Computed values

According to PBEsol on r2SCAN geometries, dissolved Pt in HfC (Fm-3m) (rich limits set by the pure elements or spontaneous vacancies, ignoring other compounds) (remark: not checked against measurements) has a Hf-rich equilibrium activation enthalpy of interstitial diffusion, with its most stable site as the zero of energy of 6.83 eV and a C-rich equilibrium activation enthalpy of interstitial diffusion, with its most stable site as the zero of energy of 6.61 eV.
At the PBEsol on r2SCAN geometries level, interstitial Co in amorphous ZrO2 (charge state +1, averaged over cells) (remark: not checked against measurements; a learned potential made the glass) shows a migration barrier over 10 Å from the lowest-energy site of 1.78 eV.
According to HSE06-D3(BJ)//r2SCAN+rVV10, the reaction In-O-H* + InMe3 → In-O-InMe2* + CH4 (next cycle's ligand exchange; following O-H* + InMe3 → O-InMe2* + CH4 and then O-InMe2* + H2O → O-InMe(OH)* + CH4 and then O-InMe(OH)* + H2O → O-In(OH)2* + CH4; the grafted In is bonded to one O and one OH of the surface) on (101)-oriented alpha-cristobalite SiO2 with a silanol number of 4.9 OH/nm2 (all single silanols) (1.63 nm² supercell) (remark: not checked against measurements; other bonds change too; the reference surface relaxed to a lower form; the starting fragment isn't quite the equation's) has an energy of reaction ΔEr (reactants and products both separated) of -1.81 eV, a reaction energy from isolated reactants to adsorbed products (before desorption) of -2.02 eV and an energy cost of releasing the product molecule from the surface into the gas phase of 0.21 eV.
According to r2SCAN+rVV10, 6-layer WSe2 in the AbA/BcB/AbA/BcB/CaC/AbA stacking order (bottom-up stacking notation, uppercase anions) (remark: not checked against measurements) has a CBM weight on layer 5 from the bottom of 8 % and a CBM weight on layer 6 from the bottom of 2 %.
At the r2SCAN+rVV10 level, originally bare NbN(100) in which 5.2 N per nm² were replaced by 3 Cl apiece (0.78 nm² surface cell) (remark: a rebuilt layer, which a real surface needn't reach; from a provisional projection; the slab may be too thin) shows an avg. ICOHP (Nb–N back bonds, intact), before modification, surface Nb binding 1 added Cl of -3.33 eV and a final-state average ICOHP of the unbroken back bonds to N of surface Nb atoms having 1 added Cl neighbours of -3.41 eV.
At the r2SCAN on HSE06 geometries level, the Rh interstitial (Rh_i) in α-Al2O3 (charge 0, spin 1/2, about C1 symmetry, nucleus: Al with 6 O at 1.85 to 1.97 Å, 3.99 Å from the atom with the most spin) (remark: the isotropic part lacks core polarization) shows a ²⁷Al isotropic hyperfine coupling constant of 16.7 MHz and an axial part b of the aluminum-27 hyperfine interaction (A∥ = A_iso + 2b) of 1.37 MHz.
At the DD-r2SCAN level, Cu on Hf's site in HfSiO4 (I41/amd) (net spin 1 μB at charge -2 and 0 μB at charge -3) shows a transition level ε(3-/2-) measured from the VBM of 6.32 eV and a transition level ε(3-/2-) measured down from the CBM of 2.27 eV.
According to r2SCAN+rVV10, a freestanding (101)-oriented nonpolar Pbcn HfO2 thin film with a thickness of 8 cation layers (reference cell for hkl: 4.9 × 5.7 × 5.2 Å, adsorbate loading per face: 2 H2O per 41 Å²) (remark: not checked against measurements) has a CN_eff (cation layer 1 from the surface, two-face average) of 5.3, a CN_eff (cation layer 2 from the surface, two-face average) of 5.9, a CN_eff (cation layer 3 from the surface, two-face average) of 5.9 and a CN_eff (cation layer 4 from the surface, two-face average) of 5.8.
According to HSE06 on r2SCAN geometries, an extra In atom in amorphous HfO2 (mean over cells' lowest sites) (remark: not checked against measurements; a learned potential made the glass; charge or spin leaves the guest in some cells) has a transition level ε(0/+) measured from the VBM of 4.49 eV.
According to r2SCAN meta-GGA, AlP (F-43m) with 6.25% of the Al atoms replaced by Be (1.5×10²¹ cm⁻³) (neutral dopants arranged periodically, fixed undoped r2SCAN cell, without spin-orbit interaction) (remark: the same calculation in HSE06 missed its lab check) has a calculated Δ(EC − EV) on doping for the host-like band edges of -0.013 eV.
At the HSE06 (relaxed in HSE06) level, hydrogen interstitial (H_i) in amorphous In-W oxide with In:W = 5:1 (site-averaged, Fermi level at the conduction band minimum (n-type limit), ½H2 reference) (remark: a learned potential made the glass; not checked against measurements; single trapped electrons weren't searched, and may be lower in hybrids) shows a defect formation energy, q = +1 of -0.55 eV, a defect formation energy, q = -1 of 0.10 eV and a DFE in charge state -1 (hydride only in charge state -1) of 0.89 eV.
At the r2SCAN+rVV10 on r2SCAN geometries level, an extra antimony atom in sp² amorphous BN (EF = (E_VBM + E_CBM)/2) (remark: not checked against measurements; the glass is a bond-switching model; the guest binds to a flaw of the glass in some cells) shows a thermodynamically stable charge state of 0.00 e.
At the HSE06 on r2SCAN geometries level, GaAs (F-43m) with 6.25% of the As atoms replaced by Sb (1.4×10²¹ cm⁻³) (neutral dopants arranged periodically, fixed undoped r2SCAN cell, without spin-orbit interaction) (remark: not checked against measurements) shows a conduction band velocity renormalization v/v_undoped at the nominal Fermi level for one electron per dopant (corrected for Brillouin-zone folding) of 1.01, an unfolded conduction-band spectral weight at the Fermi level expected for one electron per dopant of 97 %, a Sb contribution to the conduction band at the energy reached by filling it with one electron per dopant of 2.7 % and a site-projected conduction-band weight (replaced atom, before doping, at the level reached with one electron per dopant) of 2.4 %.
According to r2SCAN + one-dimensional multiphonon theory with HSE06 coupling, Pd on Zr's site in monoclinic ZrO2 (P21/c) (net spin 0 μB at charge 0 and 1 μB at charge -1) (remark: from an extrapolated curve; such values missed their lab check badly, and real capture can be far faster) has a σn (direct multiphonon, 300 K, q = 0) of 7.7e-19 cm².
According to binary-encounter-Bethe (BEB) theory on G0W0 levels//ωB97X-D3(BJ), gaseous TiCp2Cl2 (name: dichlorobis(cyclopentadienyl)titanium) (remark: not checked against measurements) has a total electron ionization cross section at 10 eV of 0.589 Å², a total electron ionization cross section at 12 eV of 2.61 Å², a total electron ionization cross section at 15 eV of 6.89 Å², a total electron ionization cross section at 20 eV of 14.5 Å², a total electron ionization cross section at 30 eV of 25.3 Å² and a total electron ionization cross section at 50 eV of 33.6 Å².
According to LAK on r2SCAN geometries, an O atom (bonded to 3 Ga; 2.63 Å from the defect) at an O vacancy holding one H (charge -1; as H on metal; the missing O was bonded to 2 Ga and 2 Zn; nearest metals Ga at 1.8 Å, Zn at 2.1 Å, Zn at 2.1 Å, Ga at 2.4 Å and Ga at 3.3 Å) in Ga-Zn-O in the amorphous phase (Ga:Zn at. ratio 2:1) (remark: such values missed their lab check; a learned potential made the glass; metals trap two of the electrons; includes a lasting rearrangement of the glass) has a ¹⁷O C_Q of 5.77 MHz.
At the r2SCAN meta-GGA level, interstitial Ni at the perfect screw dislocation in cubic Si (Fd-3m, #227) (Burgers vector 1/2⟨110⟩, line along ⟨110⟩, core structure: glide set, reconstructed with a double period, one defect per 15.4 Å of line) shows a nearest-neighbor distance of Ni at the dislocation core, charge state 0 of 2.24 angstrom, a Löwdin charge on Ni at the dislocation core in charge state 0 of 0.52 e, a distance of the lowest-energy site from the dislocation core centre, charge state 0 of 1.8 angstrom and a percentage excess in Voronoi volume, in the pristine core, at its preferred site in charge state 0 of 3.8 %.
According to harmonic transition-state theory on r2SCAN+rVV10//rev-vdW-DF2, the reaction SiHCl3* → SiCl3* + H* on Si-terminated Mo3Si(110) precovered with 8.9 C per nm² (1.35 nm² cell) (remark: the same calculation in rev-vdW-DF2 missed its lab check on clean surfaces' barriers; the surface itself rearranges; may include a further rebuilding of the surface) has a log₁₀ of the forward rate constant kf (s⁻¹) at 200 °C of 5.6, a log₁₀ of the forward rate constant kf (s⁻¹) at 300 °C of 6.8 and a log₁₀ of the forward rate constant kf (s⁻¹) at 400 °C of 7.6.
At the r2SCAN meta-GGA level, Si3Ge (space group P-4m2) in which Mg replaces 6.25% of the Ge atoms (7.5×10²⁰ cm⁻³) (ordered alloy supercell, periodic charge-neutral doping, pristine r2SCAN lattice constants) (remark: not checked against measurements) shows a direction-averaged linear strain of the lattice at zero stress of 0.235 %, a c-axis lattice strain upon cell relaxation of 0.641 %, a relative linear expansion perpendicular to c expected on cell optimization of 0.032 %, a Δa/a per unit doping concentration of 3.12 Å³ and a calculated lattice-strain component of ΔEg upon doping of -0.015 eV.
At the r2SCAN meta-GGA level, an O interstitial (O_i) in β-Ga2O3 (C2/m, #12) (μ_tot(q = +1) = 1 μB, μ_tot(q = 0) = 0 μB) (remark: the host also self-traps holes; such energies were too low in their lab check) shows a vertical photoionisation energy for hole release from charge state +1 of 2.15 eV.
According to RPBE + harmonic transition-state theory on rescaled r2SCAN geometries and vibrations, F migration by the interstitial mechanism in Os (P63/mmc) (in the fastest direction, along [001], under 1 bar of F2, as if the solution stayed dilute and no compound formed) (remark: not checked against measurements; reaching this path from the most stable site may cost more) has a common logarithm of the permeability coefficient in atoms per metre per second at 100 °C of -68.2, a common logarithm of the permeability coefficient in atoms per metre per second at 400 °C of -29.7 and a common logarithm of the permeability coefficient in atoms per metre per second at 800 °C of -11.8.
According to r2SCAN meta-GGA, Be on B's site next to interstitial H in h-BN (P63/mmc) (at the measured lattice, charge 0, Cs symmetry) has a length of the defect's H-N bond of 1.029 angstrom, a H···A distance (A = nearest acceptor faced by the defect H, here N) of 2.38 angstrom and a net μ_spin of 0 μB.
According to HSEsol, a pair made of a B-site vacancy and a Be substitutional on B (V_B–Be_B) in zincblende BAs (global-minimum configuration found for each charge state) (remark: the spin is unsure; the pair may not be bound; not checked against measurements) has a relaxation volume for q = -2, EF at the VBM of 1.1 Å³, a defect relaxation volume in charge state -2 at EF = E_CBM of 3.1 Å³, a min. slope of formation energy vs. (001) biaxial tensile strain across orientational variants of the defect, q = -2, EF = VBM of -79 meV/%, a biaxial strain coefficient of the defect formation energy ((001) plane, tensile positive), highest value over all orientations, charge state -2, Fermi energy at the valence-band edge of 111 meV/%, a lowest slope of formation energy vs. tensile strain among defect orientations, uniaxial stress along [110], charge -2, Fermi level at the valence band maximum of -84 meV/% and a maximum strain derivative of the defect formation energy over orientations, uniaxial tension along [110], charge state -2, Fermi level at the VBM of 193 meV/%.
According to LAK on r2SCAN geometries, a Ga atom (bonded to 4 O; 3.43 Å from the defect) at interstitial H (charge -1; as a hydroxyl; nearest metals Ga at 2.5 Å, In at 2.6 Å, Zn at 2.6 Å, Zn at 3.0 Å and In at 3.1 Å) in amorphous InGaZnO_x (In/Ga/Zn molar ratio 3/2/1) (remark: such values missed their lab check; a learned potential made the glass; it may ionize in a larger cell; metals trap two of the electrons, and in HSE06 such forms are almost never as stable as charge +1; includes a lasting rearrangement of the glass) has a quadrupole interaction constant C_Q of the ⁷¹Ga nucleus of -11.2 MHz.
At the TASK level, an O vacancy near the o-Hf0.5Zr0.5O2(100)/a-Al2O3 interface (in the amorphous Al2O3, 0.7 Å away from interface 1) (remark: one site in one model; the same calculation in HSE06 missed its lab check) shows a trap energy above the o-Hf0.5Zr0.5O2 valence band maximum, +1/0 transition of 4.41 eV.
At the PBE0-D3(BJ)//ωB97X-D3(BJ) level, the oxidative addition reaction IrCl3 + SiH2Cl2 → Ir(SiH2Cl)Cl4 in the gas phase (remark: the same calculation in ωB97M-V missed its lab check on activation energies; strong spin-orbit coupling is left out) shows an enthalpy of activation at 298 K (triplet pathway, from separated reactants) of -18.2 kJ mol⁻¹.
According to r2SCAN meta-GGA, an O atom (bonded to 1 In, 2 Ga and 1 Zn; 3.46 Å from the defect) at interstitial H (charge +1; as a hydroxyl; nearest metals In at 2.6 Å, Zn at 2.7 Å, In at 2.8 Å, Zn at 2.9 Å and In at 3.0 Å) in amorphous In-Ga-Zn oxide (In:Ga:Zn = 1:2:1) (remark: such values missed their lab check; a learned potential made the glass; the sign means little, as η is near 1) has a ¹⁷O C_Q of 2.70 MHz and a ηQ of 0.95.
At the HSE06 hybrid DFT level, Co on Si's site near the interface of pseudomorphic Si0.75Ge0.25 on Si(001) (2.1 Å from the interface 1 plane, in Si0.75Ge0.25, coordinated to 4 Si) (remark: one site in one model; this method missed its lab check) shows an a_iso (59Co, atom with the most spin, q = -2) of -97.8 MHz.
At the PBEsol + Landauer transport level, Ti at the Σ5(001) twist GB in fcc Ir (sitting substitutionally on Ir positions, solute excess counted as 1.35 solute atoms per nm²) (remark: the same calculation in r2SCAN missed its lab check on pure metals' clean boundaries; may not be converged) shows an impurity-induced excess boundary resistance (resistance × area) of 0.073 fΩ m², a resistance–area product (RA) of 0.673 fΩ m², an average electron reflection coefficient of 57.9 % and a G/A (Landauer) of 0.8597 ×10¹⁵ S/m².
At the r2SCAN+rVV10 level, a TiN(001)/P4mm-PbZr0.5Ti0.5O3(001)/TiN(001) capacitor under short-circuit boundary conditions (16 cation planes thick, ending in (Zr,Ti)O2 below and PbO above, ordered alloy, rock-salt TiN strained to fit the film, abrupt single-domain model, polarized toward the top interface, at the interface that the polarization points away from) (remark: not checked against measurements; the electrode is strained by up to 5.5%) shows an interplanar distance from the film's interfacial cation layer to the nearest electrode plane of 2.45 angstrom, a Δz_buckling (first electrode layer) of 0.22 angstrom, a σ_Bader (electrode half next to the interface) of 3.06 e/nm², an average net charge on the film's outermost oxygen atoms from Bader analysis of -1.28 e and a z(outermost O) − z(outermost cations) in the film (z pointing outward) of 0.40 angstrom.
At the r2SCAN with a full core hole level, an O atom (neighbours Zn at 2.01 Å (which has 4 O), In at 2.19 Å (6 O), In at 2.21 Å (6 O), In at 2.23 Å (6 O)) in amorphous InGaZnO_x (In/Ga/Zn molar ratio 2/1/3) (defect-free quenched configuration #1, spectral broadening 1 eV, measured ZnO peak used as the energy calibration standard) (remark: not checked against measurements; a learned potential made the glass) shows an O K-edge σ_abs at peak 1 of 3 of 1.06 Mb, a peak absorption cross section at the oxygen K edge (2nd peak out of 3) of 0.93 Mb and a maximum cross-section of the 3rd of 3 peaks in the O K-edge absorption spectrum of 0.77 Mb.
According to rev-vdW-DF2, a bilayer of MoSiGeN4 (N-Si-N-Mo-N-Ge-N from the bottom) on MoSi2N4 in AbBcBbA AbBcBbA stacking (sites lettered from the bottom, anions in capitals, strained to a common lattice) (remark: not checked against measurements) has an energy referenced to the AbBcBbA BcCaCcB stacking configuration of 59.64 meV per unit cell, an interlayer spacing d (between the facing atomic planes) of 3.492 angstrom and an electrostatic potential difference (vacuum above minus vacuum below) of -573.0 mV.